{"formula": "Ba2Co2F11", "sg": "P32", "xc": "r²SCAN+U shifted to the HSE06 gap", "n_∞": 1.57, "high-frequency relative permittivity": 2.46, "index of refraction at 589 nm": 1.60, "double refraction at long wavelengths": 0.046, "Δn(589 nm)": 0.056, "Abbe number (ν_d)": 29}
{"formula": "NaPu₂Se₆Tl₃", "sg": "C2/m", "xc": "r²SCAN+rVV10 shifted to the HSE06 gap", "n_∞": 3.14, "high-frequency relative permittivity": 9.83, "index of refraction at 589 nm": 2.76, "double refraction at long wavelengths": 0.224, "Δn(589 nm)": 0.539, "optical absorption edge at 1 μm⁻¹ (direct transitions only) [eV]": 0.96}
{"formula": "C₇H₁₂N₂O₆", "sg": "P2₁", "xc": "r²SCAN+rVV10 shifted to the HSE06 gap", "n_∞": 1.68, "high-frequency relative permittivity": 2.82, "index of refraction at 589 nm": 1.72, "double refraction at long wavelengths": 0.280, "Δn(589 nm)": 0.316, "Abbe number (ν_d)": 23}
{"formula": "Cd₂Fr₂Te₃", "sg": "C2/m", "xc": "r²SCAN+rVV10 shifted to the HSE06 gap", "n_∞": 2.42, "high-frequency relative permittivity": 5.86, "index of refraction at 589 nm": 2.71, "double refraction at long wavelengths": 0.118, "Δn(589 nm)": 0.340, "optical absorption edge at 1 μm⁻¹ (direct transitions only) [eV]": 1.74}
{"formula": "C8H18N2O4", "sg": "P-1", "xc": "r²SCAN+rVV10 shifted to the HSE06 gap", "n_∞": 1.58, "high-frequency relative permittivity": 2.49, "index of refraction at 589 nm": 1.59, "double refraction at long wavelengths": 0.117, "Δn(589 nm)": 0.124, "Abbe number (ν_d)": 69}
{"formula": "S₄SrTaTl", "sg": "P2₁/m", "xc": "r²SCAN+rVV10 shifted to the HSE06 gap", "n_∞": 2.33, "high-frequency relative permittivity": 5.45, "index of refraction at 589 nm": 2.47, "double refraction at long wavelengths": 0.022, "Δn(589 nm)": 0.015, "Abbe number (ν_d)": 13}
{"formula": "ytterbium(II) iodide", "sg": "P3̄m1", "xc": "r²SCAN shifted to the HSE06 gap + spin-orbit coupling", "n_∞": 2.01, "high-frequency relative permittivity": 4.03, "index of refraction at 589 nm": 2.16, "double refraction at long wavelengths": 0.161, "Δn(589 nm)": 0.303, "optical absorption edge at 1 μm⁻¹ (direct transitions only) [eV]": 2.61}
{"formula": "CaLaMnNbO₆", "sg": "Pc", "xc": "r²SCAN+U shifted to the HSE06 gap", "n_∞": 2.05, "high-frequency relative permittivity": 4.20, "index of refraction at 589 nm": 2.10, "double refraction at long wavelengths": 0.072, "Δn(589 nm)": 0.084, "Abbe number (ν_d)": 27}
{"formula": "ε-magnesium hydroxyphosphate", "xc": "r²SCAN shifted to the HSE06 gap", "n_∞": 1.57, "high-frequency relative permittivity": 2.46, "index of refraction at 589 nm": 1.58, "double refraction at long wavelengths": 0.015, "Δn(589 nm)": 0.015, "Abbe number (ν_d)": 85, "experiment": "Mg2(PO4)(OH) (holtedahlite, P31m): refractive index 1.599 (at 589 nm)"}
{"formula": "CaPo₄Y₂", "sg": "P2/m", "xc": "r²SCAN+rVV10 shifted to the HSE06 gap", "n_∞": 2.93, "high-frequency relative permittivity": 8.60, "index of refraction at 589 nm": 3.68, "double refraction at long wavelengths": 0.180, "Δn(589 nm)": 0.622, "optical absorption edge at 1 μm⁻¹ (direct transitions only) [eV]": 2.24}
{"formula": "As₂IrSi₃", "sg": "P1", "xc": "r²SCAN shifted to the HSE06 gap", "n_∞": 3.89, "high-frequency relative permittivity": 15.1, "index of refraction at 589 nm": 4.46, "double refraction at long wavelengths": 0.221, "Δn(589 nm)": 0.088, "optical absorption edge at 1 μm⁻¹ (direct transitions only) [eV]": 1.58}
{"formula": "apatite-type strontium chlorovanadate", "xc": "r²SCAN shifted to the HSE06 gap", "n_∞": 1.88, "high-frequency relative permittivity": 3.52, "index of refraction at 589 nm": 1.91, "double refraction at long wavelengths": 0.003, "Δn(589 nm)": 0.002, "Abbe number (ν_d)": 34}